La₁₀Ga₃Ge₃ [P6̄2m] by DFT-r2SCAN -> mean Bader charge (La) 1.12 e, mean Bader charge (Ga) -1.80 e, mean Bader charge (Ge) -1.92 e
Tl₂Cr₂O₇ [P1̄] by DFT-r2SCAN -> mean Bader charge (Tl) 0.91 e, mean Bader charge (Cr) 2.16 e, mean Bader charge (O) -0.88 e
KBa₂P₅O₁₅ [Pc] by DFT-r2SCAN -> mean Bader charge (K) 0.91 e, mean Bader charge (Ba) 1.72 e, mean Bader charge (P) 3.86 e, mean Bader charge (O) -1.58 e
C₁₂H₁₂I₂N₂Zn [C2/c] by r2SCAN+rVV10 -> mean Bader charge (N) -1.35 e, mean Bader charge (H) 0.07 e, mean Bader charge (Zn) 0.98 e, mean Bader charge (C) 0.16 e, mean Bader charge (I) -0.54 e